Calculated properties

Task: estimate the r2SCAN result for a Ga atom (bonded to 4 O; 2.82 Å from the defect) at an O vacancy holding two H (charge 0; as two H on metals; the missing O was bonded to 2 Ga and 1 Zn; nearest metals Ga at 1.8 Å, Ga at 2.4 Å, Zn at 2.6 Å, Ga at 3.0 Å and Ga at 3.6 Å) in In-Ga-Zn oxide (amorphous, 1:4:1 metal atomic ratio) (remark: not checked against measurements; a learned potential made the glass; includes a lasting rearrangement of the glass; with the core hole its sign may differ).
Answer: Ga 1s XPS binding energy shift (initial-state approximation) referenced to the mean of all Ga sites in the defect-free film -0.20 eV and Ga 1s binding energy shift in the initial-state approximation, relative to the same atom without the defect -0.12 eV

Q: What does r2SCAN give for a Ga atom (bonded to 4 O; 2.74 Å from the defect) at interstitial H (charge +1; as a hydroxyl; nearest metals Ga at 2.4 Å, Zn at 2.6 Å, Ga at 2.7 Å, Zn at 2.9 Å and Ga at 3.1 Å) in amorphous ternary oxide containing gallium and zinc in a mole ratio of 1 to 1 (remark: not checked against measurements; a learned potential made the glass; without the cell's charged background, about 0.2 eV higher per unit of positive charge; with the core hole its sign may differ)?
A: The Ga 1s XPS binding energy shift (initial-state approximation) referenced to the mean of all Ga sites in the defect-free film is -0.10 eV and the Ga 1s binding energy shift in the initial-state approximation, relative to the same atom without the defect is -0.10 eV.

Q: What does r2SCAN give for a Ga atom (bonded to 4 O; 2.75 Å from the defect) at interstitial H (charge -1; as a hydroxyl; nearest metals In at 2.4 Å, Ga at 2.4 Å, Ga at 2.5 Å, Ga at 2.8 Å and Ga at 3.1 Å) in amorphous ternary oxide containing indium and gallium in a mole ratio of 1 to 1 (remark: not checked against measurements; a learned potential made the glass; it may ionize in a larger cell; metals trap two of the electrons, and in HSE06 such forms are almost never as stable as charge +1; without the cell's charged background, about 0.2 eV higher per unit of positive charge; with the core hole its sign may differ)?
A: The Ga 1s XPS binding energy shift (initial-state approximation) referenced to the mean of all Ga sites in the defect-free film is 0.26 eV and the Ga 1s binding energy shift in the initial-state approximation, relative to the same atom without the defect is 0.24 eV.

Task: estimate the r2SCAN result for a Ga atom (bonded to 5 O; to 4 O without the defect; 2.77 Å from the defect) at interstitial H (charge -1; as a hydroxyl; nearest metals Ga at 2.4 Å, Ga at 2.7 Å, In at 2.7 Å, Ga at 2.8 Å and In at 3.2 Å) in amorphous In-Ga oxide (In:Ga = 1:5) (remark: not checked against measurements; a learned potential made the glass; it may ionize in a larger cell; metals trap two of the electrons, and in HSE06 such forms are almost never as stable as charge +1; without the cell's charged background, about 0.2 eV higher per unit of positive charge; with the core hole its sign may differ).
Answer: Ga 1s XPS binding energy shift (initial-state approximation) referenced to the mean of all Ga sites in the defect-free film 0.08 eV and Ga 1s binding energy shift in the initial-state approximation, relative to the same atom without the defect -0.14 eV

Task: estimate the r2SCAN result for a Ga atom (bonded to 4 O; 2.33 Å from the defect) at interstitial H (charge +1; as a hydroxyl; nearest metals Ga at 2.3 Å, Ga at 2.7 Å, In at 2.7 Å, Ga at 2.8 Å and Ga at 2.9 Å) in amorphous ternary oxide containing indium and gallium in a mole ratio of 1 to 2 (remark: not checked against measurements; a learned potential made the glass; includes a lasting rearrangement of the glass; without the cell's charged background, about 0.2 eV higher per unit of positive charge; with the core hole its sign may differ).
Answer: Ga 1s XPS binding energy shift (initial-state approximation) referenced to the mean of all Ga sites in the defect-free film 0.13 eV and Ga 1s binding energy shift in the initial-state approximation, relative to the same atom without the defect 0.22 eV

Task: estimate the r2SCAN result for a Ga atom (bonded to 5 O; 3.99 Å from the defect) at interstitial H (charge -1; as a hydroxyl; nearest metals Ga at 2.5 Å, In at 2.7 Å, In at 2.9 Å, In at 2.9 Å and In at 3.0 Å) in In-Ga-Zn oxide (amorphous, 3:2:1 metal atomic ratio) (remark: not checked against measurements; a learned potential made the glass; it may ionize in a larger cell; metals trap two of the electrons, and in HSE06 such forms are almost never as stable as charge +1; includes a lasting rearrangement of the glass; without the cell's charged background, about 0.2 eV higher per unit of positive charge; with the core hole its sign may differ).
Answer: Ga 1s XPS binding energy shift (initial-state approximation) referenced to the mean of all Ga sites in the defect-free film 0.03 eV and Ga 1s binding energy shift in the initial-state approximation, relative to the same atom without the defect -0.07 eV

Q: What does r2SCAN give for a Ga atom (with a share of the trapped electrons; neighbours O at 1.85, 1.88 and 1.97 Å; nearest metal Ga at 2.65 Å; 1.42 Å from the defect) at an O vacancy (charge 0; the missing O was bonded to 2 Ga and 1 Zn; nearest metals Ga at 1.4 Å, Ga at 1.5 Å, Zn at 2.1 Å, Zn at 3.1 Å and Ga at 3.1 Å) in amorphous ternary oxide containing gallium and zinc in a mole ratio of 2 to 1 (remark: not checked against measurements; a learned potential made the glass; with the core hole its sign may differ)?
A: The Ga 1s XPS binding energy shift (initial-state approximation) referenced to the mean of all Ga sites in the defect-free film is 0.10 eV and the Ga 1s binding energy shift in the initial-state approximation, relative to the same atom without the defect is 0.29 eV.

Task: estimate the r2SCAN result for a Ga atom (bonded to 4 O; 3.80 Å from the defect) at interstitial H (charge -1; as H on metal; nearest metals Ga at 1.5 Å, Ga at 2.6 Å, Ga at 3.4 Å, Ga at 3.4 Å and Ga at 3.5 Å) in Ga2O3 in the amorphous state (remark: not checked against measurements; a learned potential made the glass; usually not the lowest form at this charge; without the cell's charged background, about 0.2 eV higher per unit of positive charge; with the core hole its sign may differ).
Answer: Ga 1s XPS binding energy shift (initial-state approximation) referenced to the mean of all Ga sites in the defect-free film 0.22 eV and Ga 1s binding energy shift in the initial-state approximation, relative to the same atom without the defect -0.04 eV

Q: What does r2SCAN give for a Ga atom (bonded to 5 O; to 4 O without the defect; 2.45 Å from the defect) at interstitial H (charge -1; as a hydroxyl; nearest metals Ga at 2.4 Å, Ga at 2.5 Å, Ga at 2.9 Å, Ga at 3.0 Å and Ga at 3.2 Å) in amorphous ternary oxide containing gallium and zinc in a mole ratio of 5 to 1 (remark: not checked against measurements; a learned potential made the glass; metals trap two of the electrons; includes a lasting rearrangement of the glass; without the cell's charged background, about 0.2 eV higher per unit of positive charge; with the core hole its sign may differ)?
A: The Ga 1s XPS binding energy shift (initial-state approximation) referenced to the mean of all Ga sites in the defect-free film is -0.08 eV and the Ga 1s binding energy shift in the initial-state approximation, relative to the same atom without the defect is -0.34 eV.